According to r²SCAN ΔSCF on r²SCAN+rVV10 geometries, an N atom (in H4NSi3; bonded to 3 Si, and to 2 Ru of the surface) of reacted trisilylamine (split into H4NSi3 (on O and Ru) and 5 × H (on Ru)) on (0001) face of ruthenium with 25% of its hcp hollows filled by oxygen in a 2×2 superstructure (coverage 0.99 per nm²) (remark: its lab check passed, but had no case like this; other products may be lower) has a N 1s binding energy (referenced to the Fermi level, calibrated to one measured line) of 397.30 eV.